First-principles data

hybrid DFT (HSE06) predicts that a C atom occupying an O lattice site in ferroelectric orthorhombic HfO2 (4-fold Hf-coordinated O site, mean distance 2.18 Å, total magnetic moment 1 μB for q = +5 and 0 μB for q = +4) (remark: it has rearranged away from the named sites; one charge is never the lowest (negative U); an unsure charge correction; a lower structure may be missing) has a mass-weighted structural difference ΔQ = (Σ m_i ΔR_i²)^½ between charge states +5 and +4 of 2.54 amu^½ Å and a maximum ionic displacement between the +5 and +4 charge states of 0.21 Å.